VF2 [P42/mnm], (001) surface, 6.6 Å film; PBE+U (remark: doubtful: it includes the strain energy of another functional's geometry); surface energy per unit area: 1.03 J/m^2
tetragonal ordered Cd₀.₅Zn₀.₅Te [P-4m2], neutral vacancy on the Te sublattice, 32-atom cell; PBEsol; calculated widest DOS gap near the Fermi level E_F: 1.313 eV; calculated occupied-unoccupied gap: 1.313 eV
Sn3C2Ge [P3m1]; PBE; near-Fermi-level density of states (DOS, window half-width ≈ 0.2 eV): 0.217 states/eV per atom
rhombohedral ordered CdS₀.₅Se₀.₅ (11-20) surface [R3m], 8.4 Å film; PBE+D4; ionization energy: 5.82 eV